DFT results

HSE06 gives ZrV2NbN4 (P4/mmm) (remark: not the ground state) a density of states N(E) averaged over approximately EF ± 0.2 eV of 0.298 states/eV per atom, a spin polarization near EF of 31.83 % and a max. atomic spin moment ms of 1.869 μ_B. PBEsol+D3(BJ)+SOC predicts that MgGa (P-6m2) has a density of states N(E) averaged over approximately EF ± 0.2 eV of 0.367 states/eV per atom and a Fermi-surface average of vF of 12.26 10⁵ m/s. HSE06 gives HfNi6Ge (P-6m2) a density of states N(E) averaged over approximately EF ± 0.2 eV of 0.277 states/eV per atom. mBEEF gives Zr2PtPdAl2 (P-6m2) a density of states N(E) averaged over approximately EF ± 0.2 eV of 0.518 states/eV per atom. HSE06 gives MnCu5 (Cmmm) a density of states N(E) averaged over approximately EF ± 0.2 eV of 0.267 states/eV per atom, a spin polarization near EF of -6.39 % and a max. atomic spin moment ms of 4.378 μ_B. PBEsol gives LuSc2S4 (C2/m) a density of states N(E) averaged over approximately EF ± 0.2 eV of 0.276 states/eV per atom. M11-L predicts that AgCu2SbTe4 (I-42m) (+1.5% biaxial strain in the (110) plane) has a density of states N(E) averaged over approximately EF ± 0.2 eV of 0.087 states/eV per atom. HSE06 gives Sr2PdCuAs2 (P-6m2) a density of states N(E) averaged over approximately EF ± 0.2 eV of 0.172 states/eV per atom, a Voigt–Reuss–Hill shear modulus of 36.60 GPa, a Young's modulus (Voigt–Reuss–Hill average) of 92.36 GPa, an elastic constant C11 of 138.5 GPa, an elastic constant C12 of 62.34 GPa and an elastic constant C13 of 27.69 GPa.